First-principles data

| Compound | Symmetry | Case | Functional | Remark | Result |
|---|---|---|---|---|---|
| TiTaSn | I4/mmm | (001) surface, 7.3 Å film | rVV10 | - | work function 4.28 eV |
| MgCe (110) surface | No. 221 | 16.0 Å film | PET-OMat-S (machine-learned potential) | - | surface energy 0.48 J/m2 |
| Cu₉Al₂Ge | No. 123 | indium substituting for germanium, 1 in 4 | GGA-PBEsol | - | density of states within about 0.4 eV of the Fermi level 0.292 states/eV per atom |
| CrWCN | P3m1 | (11-20) surface, 7.0 Å film | r²SCAN | doubtful: it includes the strain energy of another functional's geometry | surface energy 3.12 J/m2 |
| PbCdSn₂Se₄ | No. 12 | - | r²SCAN | - | hole mass (harmonic mean over directions) 0.185 m_e; shear modulus (Hill average) 23.13 GPa; Young's modulus (Hill average) 59.72 GPa; Poisson's ratio (Hill average) 0.291; longitudinal speed of sound in a polycrystal 3.417 km/s; transverse speed of sound in a polycrystal 1.856 km/s |
| Al₅In₂GaSb₄As₄ | No. 1 | - | SevenNet-l3i5+D3(BJ) (machine-learned potential) | - | shear modulus (Hill average) 13.76 GPa; Young's modulus (Hill average) 38.13 GPa; highest zone-centre vibration of the computed cell 368.3 cm⁻¹; energy of mixing from Al5Ga3Sb4As4 and Al5In3Sb4As4 in the Cm structure 1.765 meV/atom; Poisson's ratio (Hill average) 0.386; Vickers hardness (empirical estimate) 2.077 GPa |
| MgCdZn4O6 | Pm | neutral O vacancy (site 4 of 6), 24-atom cell, from the pure elements | GGA-PBEsol | - | defect formation energy 2.53 eV |
| CuCd2InS4 | I-42m | (100) surface, 8.5 Å film | r²SCAN | - | surface energy 1.01 J/m2 |
| ZrMoO₅ | No. 15 | nitrogen substituting for oxygen (site 2 of 3), 5% N | LDA | - | net spin moment of the cell 1 μB; largest spin moment on one atom 0.692 μB |
| stannite-type Cu₂CdSiTe₄ | - | - | r2SCAN+D3(BJ)-ATM | - | calculated widest gap near the Fermi level 0.772 eV; calculated gap between filled and empty levels 0.772 eV |
| CdZn₄Se₂Te₃ (112̄0) surface | No. 160 | 6.3 Å film | HSE | - | calculated smallest direct gap 2.579 eV |
| La₃Rh₂PtSn₃ | No. 157 | neutral tin-on-rhodium antisite, 27-atom cell | AM05 | - | density of states within about 0.4 eV of the Fermi level 0.412 states/eV per atom |